Simulation summary

Crystal, Symmetry, System, Functional, Remark, Result
cubic boron nitride, -, Br_N, r²SCAN, -, unpaired electron count at charge +2 0.0; unpaired electron count at charge +1 1; unpaired electron count at charge 0 0.0; unpaired electron count at charge -1 1; Br local moment for q = +1 (PAW sphere) 0.02 μB; Br local moment for q = -1 (PAW sphere) 0.04 μB
aqueous-phase H₂O₂ oxidation of the Ge-Ge bond in a Ge(GeH₃)(SiH₃)(OH)-GeH₃ cluster representing SiGe, -, "oxidation by a one-step mechanism, 1 mol dm⁻³ etchant, 3 explicit water molecules added", ωB97M-V/SMD//B3LYP-D4, this method missed its lab check; the change with temperature is unreliable; a lower path may exist; ωB97M-V's barriers for Ge and SiGe are far above those from measured etch rates, Gibbs energy of activation at 80 °C taken as the largest increase from the reactants or any preceding minimum 159.3 kJ mol⁻¹; log10 of the Eyring rate constant per bond (s⁻¹) at 80 °C and 1 M etchant -10.7
amorphous InGaO_x (In/Ga = 1/2), -, "O atom (bonded to 1 In and 2 Ga; 3.87 Å from the defect) at interstitial H (charge -1; as a hydroxyl; nearest metals Ga at 2.5 Å, Ga at 2.6 Å, In at 2.8 Å, In at 3.0 Å and In at 3.1 Å)", r²SCAN, "not checked against measurements; a learned potential made the glass; metals trap two of the electrons, and in HSE06 such forms are almost never as stable as charge +1; includes a lasting rearrangement of the glass; without the cell's charged background, about 0.2 eV higher per unit of positive charge; with the core hole its sign may differ", "O 1s binding energy shift in the initial-state approximation, relative to the O mean in the pristine film 0.30 eV; defect-induced initial-state shift in the O 1s binding energy of the same atom 0.08 eV"
monoclinic gallium oxide, -, "Rh_Ga, 6-coordinate Ga site, mean Ga–O bond length 2.00 Å, spin-only moments 2 μB (charge +2) and 1 μB (charge +1)", HISS, such values missed their lab check, vertical emission energy for recombination of a conduction band electron with the defect in charge state +2 4.05 eV
"In-Ga-Zn oxide (amorphous, 3:2:1 metal atomic ratio)", -, "O atom (bonded to 2 In, 1 Ga and 1 Zn; to 2 In and 1 Ga without the defect; 3.45 Å from the defect) at an O vacancy holding two H (charge 0; as two H on metals; the missing O was bonded to 2 In, 1 Ga and 1 Zn; nearest metals Zn at 1.7 Å, Ga at 2.0 Å, In at 2.8 Å, In at 2.8 Å and In at 3.2 Å)", r²SCAN, not checked against measurements; a learned potential made the glass; includes a lasting rearrangement of the glass; with the core hole its sign may differ, "O 1s binding energy shift in the initial-state approximation, relative to the O mean in the pristine film 0.43 eV; defect-induced initial-state shift in the O 1s binding energy of the same atom 0.07 eV"
Ru (ruthenium), "P6₃/mmc, hexagonal", "solute W on the (0001) surface, one W atom for each 8.1 Å of step, square-microfaceted close-packed A step, on a non-reconstructed (01-19) vicinal face whose terraces average 10.5 Å across and are bounded alternately by A and B steps, measured from W embedded mid-terrace in place of an outermost-layer Ru atom", RPBE on rescaled PBEsol geometries, not checked against measurements, site energy for substitution of a step-edge Ru atom 0.27 eV; E_site (solute replacing top-layer Ru at the step foot) -0.26 eV; relative energy of the step-bound adatom configuration (additional Ru atom taken at the bulk energy per atom) 0.52 eV; site energy as a terrace adatom (extra Ru atom referenced to the bulk) 1.73 eV
rutile germanium dioxide, -, "v_O, total spin moment of 1 μB in the +1 charge state and 0 μB in the 0 charge state", HISS + one-dimensional multiphonon theory with HSE06 coupling, "one charge is never the lowest (negative U); other routes probably dominate; depends on where the coupling is taken; such values missed their lab check badly, and real capture can be far faster", "direct nonradiative multiphonon hole capture cross section at T = 300 K, initial charge state 0 6.9e-24 cm²"
"initially bare monoclinic HfO2(-111), then modified (O replaced by 2 Br: 3.1 per nm²)", -, "recoil ejection of HfBr2 from the surface, kick along the outward normal to the group HfBr2 as a whole with ligands that it shared with its neighbours, which has 4 Hf-O and 3 Br-Hf bonds to the surface and whose Hf lies 2.50 Å below the highest atom, 1.31 nm² cell at 0 K, one trajectory after a recoil of 30.62 eV", r²SCAN molecular dynamics, -, "HfBr₃O exit angle relative to the normal as it clears the surface 40 degrees; in-plane COM kinetic energy of the outgoing HfBr₃O as it escapes the surface 2.35 eV; internal (rotational + vibrational) kinetic energy of the ejected HfBr₃O as it comes clear 2.10 eV; slab kinetic energy as HfBr₃O clears the surface 5.27 eV; max atomic displacement (slab atoms, at the time of HfBr₃O escape) 1.92 Å"
elementary step Ta(CH₃O)₄(NH₃)* → Ta(CH₃O)₄(NH₂)* + H* on the N-terminated (10-11) surface of ε-phase TaN, -, -, rev-vdW-DF2, this method puts whole depositions too far uphill; a bond is so stretched that an adsorbate may be little more than its pieces, reaction energy with each species adsorbed separately -0.91 eV
the reaction Rh(EtCp)* → Rh(cyclo[C(CHCH3)CHCHCHCH])* + H* on Rh(100), -, -, harmonic transition-state theory on r²SCAN+rVV10//rev-vdW-DF2, "the same calculation in rev-vdW-DF2 missed its lab check on barriers; an adsorbate's ring lies on the surface, and has nearly left its metal", "log10 of the reverse rate coefficient in s⁻¹ per surface site at 300 °C, for unit coverages of the reacting species -1.1"
fluorine-passivated Si(100)-2×1 surface with one fluorine atom on each dimer atom, -, "etch step (*Si)2(*SiF)SiF → the surface without it + SiF2(g) (SiF2 leaving, with its neighbour's F; doped with P; P in place of a subsurface Si, two bonds from the site), A_cell = 1.18 nm²", r²SCAN+rVV10, "this method missed its lab check on desorption; a state is metallic, and so sensitive to the k-mesh; for the first to leave a perfect terrace; for very heavy doping, and the dopant's effect is uncertain by about 0.1 eV", rxn energy (to sep. products) 4.32 eV
an O vacancy in amorphous In-Ga-Zn oxide (In:Ga:Zn = 1:3:2), -, mean over 3 sites with 2 Ga + 1 Zn around the O site, HSE06, a learned potential made the glass; not checked against measurements, lowest vacancy hopping barrier for a single hop in the +2 charge state 0.49 eV
short-circuited RhAl(110)/ZrO₂(001)/RhAl(110) capacitor with a ferroelectric Pca2_1 film, -, "8 cation planes thick, CsCl-type RhAl strained to fit the film, abrupt single-domain model, polarization counted from cubic fluorite, polarized from bottom to top, with one O moved from the film's outermost layer into the electrode at the bottom interface, one per 80 Å², neutral cell, planes counted from the interface that the polarization points away from", r²SCAN+rVV10, not checked against measurements; the moved atom left the layer that it was put in, mean cation Bader charge q_Bader in cation plane 1 2.52 e; mean cation Bader charge q_Bader in cation plane 2 2.67 e; mean cation Bader charge q_Bader in cation plane 3 2.68 e; mean cation Bader charge q_Bader in cation plane 4 2.68 e; mean cation Bader charge q_Bader in cation plane 5 2.68 e; mean cation Bader charge q_Bader in cation plane 6 2.68 e
Zr at an Ti site in a-Ru₅₀Ti₅₀, -, "sample mean, one value per site", PBEsol on r²SCAN geometries, the same calculation in r2SCAN missed its lab check; a learned potential made the glass; some hops don't start from their lowest state; only 1 site gave a value; sites were chosen for an easy hop of the host's atom, excess activation energy of vacancy-mediated hopping over Ti's own (hop barrier difference less vacancy binding) -0.59 eV
HfZrO4, Pc, "Rh on Hf's site, polar orthorhombic phase, Hf and Zr in alternate (001) planes, charge +1, spin 1, about C1 symmetry, nucleus: Zr with 7 O at 2.06 to 2.28 Å, 3.64 Å from the atom with the most spin", HSE06, "not checked against measurements; the sign means little, as η is near 1", CQ(⁹¹Zr) 16.1 MHz; nuclear quadrupole coupling asymmetry η 0.91
NiCl₂(10-14) with one added NiCl₂ unit, -, "reaction Ni(en)* + 2 Cl* → NiCl2(en)(g) (en = ethylenediamine) at the added Ni atom (originally bonded to 4 Cl), 1.44 nm² slab cell", r²SCAN+rVV10, not checked against measurements, energy required for desorption of the etch product 2.08 eV
bulk AlAs (F-43m) in which Mg substitutes for 6.25% of the Al (N_Mg = 1.4×10²¹ cm⁻³), -, "periodic neutral impurities, r2SCAN lattice of the undoped host, spin-orbit coupling neglected", TASK on r²SCAN geometries, not checked against measurements, "E_VBM − EF (pristine host, rigid bands, equal hole concentration) 0.232 eV; rigid-band density of states at the Fermi level of the undoped host at the same hole concentration 8.8e+21 per eV per cm³"
InP (indium phosphide), -, "(S_P + v_In) complex, charge 0, spin 1, about Cs symmetry, nucleus: P with 4 In at 2.56 Å, 4.05 Å from the atom with the most spin, mean of 2 alike", HSE06, the ground state is unsure; the isotropic part lacks core polarization, eigenvalue of A(³¹P) closest to zero 6.68 MHz; median-magnitude eigenvalue of A(³¹P) 7.04 MHz; largest-magnitude principal value of the ³¹P hyperfine tensor 31.0 MHz
"initially bare GaAs(110), after adsorbing 5.9 F per nm²", -, "reaction F(g) → F(surface), 1.35 nm² cell", r²SCAN+rVV10, "this method missed its lab check on metals; a rebuilt layer, which a real surface needn't reach", mean energy change of the reaction on going from zero to this coverage -4.47 eV
monoclinic ZrO2, P21/c, "Ge on Zr's site next to interstitial O, charge +1, spin 1/2, about C1 symmetry, nucleus: Zr with 8 O at 2.07 to 2.83 Å, 2.21 Å from the atom with the most spin", PBEsol on HSE06 geometries, the isotropic part lacks core polarization, "b(⁹¹Zr) (axial hf coupling, A∥ = a + 2b) -1.30 MHz"
amorphous GaZnO_x (Ga/Zn = 5/1), -, "O atom (bonded to 3 Ga and 1 Zn; 2.77 Å from the defect) at an O vacancy (charge 0; the missing O was bonded to 3 Ga; nearest metals Ga at 1.4 Å, Ga at 1.6 Å, Ga at 2.0 Å, Ga at 2.8 Å and Zn at 3.1 Å)", r²SCAN, "such values missed their lab check; a learned potential made the glass; the sign means little, as η is near 1", C_Q (e²qQ/h) of ¹⁷O -3.25 MHz; asymmetry parameter of the nuclear quadrupole interaction 0.95
bare Cu(111) slab, -, "surface Cu atom (bonded to 9 Cu, and to Mo of the adsorbate; 0.1 Å below the adsorbate-free surface's top heavy atom; Cu-Cu 2.45 to 2.58 Å, Cu-adsorbate Mo 3.07 Å) beside the adsorbed product of the step MoO2Cl2 → MoOCl2* + O*, areal coverage of 1.14 per square nanometer", r²SCAN ΔSCF on r²SCAN+rVV10 geometries, "its lab check passed, but had no case like this; not fully relaxed in its magnetic state; the product may have lower forms", "Cu 2p3/2 binding energy (referenced to the Fermi level, calibrated to one measured line) 932.70 eV; ΔEB(Cu 2p3/2) relative to the substrate line -0.11 eV; Cu 2p3/2 core-level shift excluding final-state screening, relative to the same line of the substrate -0.28 eV; core-hole screening contribution to the Cu 2p3/2 BE shift relative to the substrate signal 0.17 eV"
fluorine-terminated rutile SnO₂(110) at 9.3 F nm⁻², -, "reaction Sn(acnac)2* + 2 F* → Sn vacancy + SnF2(acnac)2(g) (acnac = 4-iminopent-2-en-2-olate) at a top Sn atom (originally bonded to 5 O and 1 F), 1.29 nm² slab cell", rev-vdW-DF2//r²SCAN+rVV10, not checked against measurements; a state may be metastable; crowded by its periodic images; sensitive to the slab's thickness, energy required for desorption of the etch product 3.29 eV
CdSe (cadmium selenide), "P6₃mc, hexagonal", "Br on Se's site at the I2 stacking fault on (0001), net charge +1, measured from its energy in the bulk on whichever side of the polar fault is lower in energy", HSE06 on r²SCAN geometries (VASP), not checked against measurements; uncertain by about 0.01 eV from the potential step across the fault, "site energy E_site in cubic (ABC) stacking at a distance of 0.4 Å from the central plane of the fault in the anion-face direction 0.021 eV; site energy ΔE in a cubic stacking environment, 3.1 Å from the centre of the planar defect towards the cation-terminated face 0.049 eV; site energy at 4.0 Å from the fault center toward the anion face (hexagonal stacking) -0.003 eV"
alpha-quartz silica, -, "(Hf_Si + Liᵢ) complex, charge +1, atom: O with 1 Si at 1.63 Å, 1 Hf at 1.97 Å and 1 Li at 1.98 Å, 2.0 Å from the defect", PBEsol ΔSCF on r²SCAN geometries, such values missed their lab check, ΔEB(O 1s) relative to the perfect crystal 0.59 eV
amorphous GaZnO_x (Ga/Zn = 2/1), -, "O atom (bonded to 2 Ga and 2 Zn; 3.07 Å from the defect) at interstitial H (charge -1; as H on metal; nearest metals Ga at 1.6 Å, Zn at 2.5 Å, Zn at 3.0 Å, Zn at 3.1 Å and Zn at 3.2 Å)", HSE06 on r²SCAN geometries, such values missed their lab check; a learned potential made the glass; usually not the lowest form at this charge, C_Q (e²qQ/h) of ¹⁷O 4.10 MHz
ZrSiO₄ (zirconium silicate), "I4₁/amd, tetragonal", "(La_Zr + N_O) complex, charge +1, spin 1/2, about C1 symmetry, nucleus: O with 1 N at 1.37 Å, 1 Si at 1.75 Å and 1 Zr at 2.28 Å, 1.37 Å from the atom with the most spin", r²SCAN on HSE06 geometries, "a lower, rearranged state exists; in a test radical the isotropic part was over 25% off the all-electron value", isotropic part of the ¹⁷O hyperfine tensor -27.1 MHz; anisotropic part b of the ¹⁷O hyperfine interaction (A∥ = a_iso + 2b) -25.9 MHz
CH₃OH* → CH₃* + OH* on CH₂CHCH₂-precovered Ir(111) (2.9 CH₂CHCH₂/nm²), -, slab cell with a surface area of 1.03 nm², rev-vdW-DF2, "this method missed its lab check on clean surfaces' barriers; the program warned about an electronic state; a lower path, on which other bonds change too, may exist", activation energy from the adsorbed reactant 1.98 eV; reverse reaction barrier with respect to separately adsorbed products 2.16 eV; energy of the activated complex relative to the reactant in the gas phase 1.47 eV
reaction Ti(N(CH3)2)4* → Ti(CH3NCH2)(N(CH3)2)3* + H* on Si/Ti-terminated C54-TiSi2(131) (axes a < b < c), -, -, RPBE//rev-vdW-DF2, -, energy of the activated complex relative to the reactant in the gas phase 1.21 eV
orthorhombic Hf0.5Zr0.5O2(100) on amorphous SiO2, -, Si atom (bonded to 4 O at 1.58 to 1.70 Å; 4.7 Å from the defect's centre; 1.0 Å into the amorphous SiO2 from the interface) at an O vacancy with added 2 H (charge +4; 0.4 Å into the amorphous SiO2 from the interface) in a stack, r²SCAN ΔSCF on HSE06 geometries, atoms' shifts narrowly missed their lab check; one small model of the interface; the alloy is an ordered stand-in; the passivant doesn't stay bonded at the defect; the frozen core made Si's shifts 12% too large in test molecules, "EB(Si 2p, with defect) − EB(Si 2p, same atom without defect) 1.10 eV"
H interstitial in an amorphous In-Zn mixed oxide (In:Zn = 1:3 by moles of metal), -, "153-atom model no. 7, EF = E_CBM, chemical potential from ½H₂", HISS, "a learned potential made the glass; the activation energy is too high, to judge by measurements", "E_form,min + E_mig (long-range), charge +1 0.20 eV"
gas-phase reaction Cu(acac) + CH₃OH → CuH(CH₃O)(acac), -, acac: acetylacetonate, ωB97X-D3(BJ), -, molar activation entropy from infinitely separated reactants along the singlet reaction path at 1 bar and 298 K -170.9 J/(mol K); zero-point energy correction to the activation enthalpy from separated reactants (singlet pathway) -4.1 kJ mol⁻¹